Computed values

amorphous SiO2 with 4.1 OH/nm², reaction W(CO)6 → W(CO)5* + CO at a full inhibitor layer of (dimethylamino)trimethylsilane (bound by SiMe3(NMe2) + H* → SiC3H9* + C2H7N; 2.8 per nm²), A = 1.45 nm², P = 10 Pa | transition-state theory on r2SCAN+rVV10 (remark: not checked against measurements; an unconfirmed saddle; one patch of a glass that a learned potential made; the slab has a lower form; with estimated vibrations) | log10(r_net / s⁻¹) per site at 150 °C, competing reactions neglected -21.0 | log10(r_net / s⁻¹) per site at 250 °C, competing reactions neglected -17.1 | log10(r_net / s⁻¹) per site at 350 °C, competing reactions neglected -14.5